Computed values

crystal & symmetry & method & result \\
\hline
CaMg2Au2Zn2 & R-3m & DFT (r2SCAN) & Ca 3d contribution to N(EF) in states per eV per Ca atom 0.53; Au 5d contribution to N(EF) in states per eV per Au atom 0.043; Zn 3d contribution to N(EF) in states per eV per Zn atom 0.006 \\
Sc3Cu2In3 & P-62m & DFT (r2SCAN) & hyperbolic bandwidth 0.00 eV; mean imaginary part of the interband dielectric function from 800 to 2500 nm 32 \\
Sn2AlAu8 & C2/m & DFT (r2SCAN) & electronic density of states at the Fermi level N(EF) 0.35 per eV per atom \\
Y2CoInC & P4/mmm & DFT (r2SCAN) & number of 5p electrons per indium atom in filled states 2.4; In 5p-band center vs. EF (occupied states) -2.03 eV; number of 2p electrons per carbon atom in filled states 3.4; C 2p-band center vs. EF (occupied states) -3.45 eV \\
Sn2Al3PtMg3 & P-62m & DFT (r2SCAN) & incompressibility 72 GPa \\
michenerite (PdBiTe) & - & r2SCAN+rVV10 & electronic density of states at the Fermi level N(EF) 0.46 per eV per atom \\
CoS2O6F2 & P-3 & r2SCAN+U+rVV10 & slope of Eg versus pressure 3.9 meV/GPa; theoretical hydrostatic deformation potential of the gap (dE_g/dlnV) -0.09 eV; theoretical aV (lowest direct gap) 0.17 eV; logarithmic volume derivative of the magnetic moment 0.00; bulk modulus B 23.5 GPa \\
MnCs3H6 & Fm-3m & DFT (r2SCAN) & reflectivity at 450 nm 10 %; reflectivity at 550 nm 7 %; reflectivity at 633 nm 6 %; reflectivity at 650 nm 6 % \\